According to rev-vdW-DF2, an ordered monolayer of the phosphonic acid C11H25O3P (R-PO(OH)2 → RPO3H* + ½ H2, R = undecyl) on bare RuAl(110) (3.99 molecules per nm², 1 per cell) (remark: r2SCAN+rVV10's magnetism here may be an artefact) has a number of gauche bonds in the tails of 0 per cell, a mean number of bonds to the surface of 2 per molecule, a bond length from the molecule's O to the surface's Al of 1.89 Å and a bond length from the molecule's O to the surface's Ru of 2.22 Å.